Simulation summary

## trigonal Al₅InN₆ (P3m1, #156)
AM05 results
remark: doubtful: it includes the strain energy of another functional's geometry
enthalpy of formation: -1.2 eV atom⁻¹

## monoclinic Zn₃MgO₄ (Pm, #6)
DFT-PBEsol results
remark: doubtful: it includes the strain energy of another functional's geometry
enthalpy of formation: -1.8 eV atom⁻¹